{"formula": "hexagonal LuRu3B2", "sg": "P6/mmm", "case": "-1.5% biaxial strain in the (0001) plane", "xc": "r²SCAN", "strain along the (0001) plane normal [%]": 1.022}
{"formula": "tetragonal VMoSe5", "sg": "I4mm", "xc": "PET-OMAD-S (machine-learned potential)", "wavenumber of the lowest-lying optical phonon at the Brillouin zone centre (negative if imaginary) [cm^-1]": -25.71}
{"formula": "rhombohedral GeSiCSn", "sg": "R3m", "xc": "rev-vdW-DF2", "electronic DOS in a window of about ±0.2 eV centered on the Fermi energy [states/eV per atom]": 0.373, "average band velocity magnitude at EF [10⁵ m/s]": 8.405}
{"formula": "hexagonal close-packed Li", "xc": "PBEsol", "calculated density [g cm⁻³]": 0.574, "average nearest-neighbour interatomic distance [angstrom]": 3.049, "a [angstrom]": 3.051, "lattice constant c [angstrom]": 4.978, "⟨dNN⟩ (Li site, 12-fold coordination) [angstrom]": 3.050, "observed": "density 0.544 g/cm³ (hcp, 78 K, X-ray diffraction), a = 3.111 Å (alpha, hcp (Mg type), below 72 K)"}
{"formula": "trigonal ordered In0.5Ga0.5P", "sg": "P3m1", "case": "-2% uniaxial strain along [1-100]", "xc": "GFN1-xTB (tight binding)", "cell volume per atom [A^3/atom]": 24.0}
{"formula": "HfSiC2", "sg": "R3m", "xc": "PBEsol", "remark": "doubtful: it includes the strain energy of another functional's geometry", "formation energy from the elements [eV per atom]": -0.01}
{"formula": "wurtzite LiF", "case": "+1% biaxial strain in the (0001) plane", "xc": "GW (G0W0 from PBE)", "calculated minimum vertical band gap [eV]": 11.91, "observed": "unstrained LiF (NaCl structure, Fm-3m): band gap 13.6 eV"}
{"formula": "monoclinic Bi4O3S3", "sg": "P2/m", "xc": "r²SCAN", "remark": "doubtful", "directional harmonic mean hole mass ⟨1/mh*⟩⁻¹ [m_e]": 0.283}
{"formula": "tetragonal Rb2CaH2Cl2", "sg": "P4/mmm", "case": "on the lattice of K2CaH2Cl2", "xc": "HSE06@PBE", "calculated minimum vertical band gap [eV]": 5.015}
{"formula": "CSi4", "sg": "R3m", "xc": "PBEsol", "wavenumber of the lowest-lying optical phonon at the Brillouin zone centre (negative if imaginary) [cm^-1]": 77.81}
{"formula": "tetragonal Te", "sg": "P4/mmm", "xc": "PET-MAD-S 1.6 (machine-learned potential)", "remark": "doubtful: it includes the strain energy of another functional's geometry", "E − E(P3121) [meV/atom]": 17.65}
{"formula": "Ca2N", "sg": "R-3m", "xc": "MACE-MPA-0 (machine-learned potential)", "remark": "doubtful: it includes the strain energy of another functional's geometry", "formation energy from the elements [eV per atom]": -0.79}
{"formula": "tetragonal BaO", "sg": "P4/nmm", "xc": "rev-vdW-DF2", "remark": "doubtful: the cell is unstable against strain in DFT", "elastic stiffness coefficient c11 [GPa]": 62.76, "elastic stiffness coefficient c12 [GPa]": 111.2, "elastic stiffness coefficient c13 [GPa]": 7.36, "elastic stiffness coefficient c33 [GPa]": 55.12, "elastic stiffness coefficient c44 [GPa]": 14.51}
{"formula": "AgTe", "sg": "F-43m", "case": "on the lattice of AgSe", "xc": "PBEsol", "electronic DOS in a window of about ±0.2 eV centered on the Fermi energy [states/eV per atom]": 0.615, "average band velocity magnitude at EF [10⁵ m/s]": 7.577, "elastic stiffness coefficient c11 [GPa]": 106.4, "elastic stiffness coefficient c12 [GPa]": 129.7, "elastic stiffness coefficient c44 [GPa]": -19.76}
{"formula": "hexagonal Co3N", "sg": "P6_322", "xc": "PBE", "average nearest-neighbour interatomic distance [angstrom]": 1.879, "a [angstrom]": 4.553, "lattice constant c [angstrom]": 4.334, "⟨dNN⟩ (Co site, 2-fold coordination) [angstrom]": 1.879}
{"formula": "cubic Pt3Bi2Se2", "sg": "I2_13", "case": "-1% uniaxial strain along [110]", "xc": "SevenNet-0 (machine-learned potential)", "strain energy [meV/atom]": -2.972, "uniaxial stress σ (positive in tension) [GPa]": -0.267}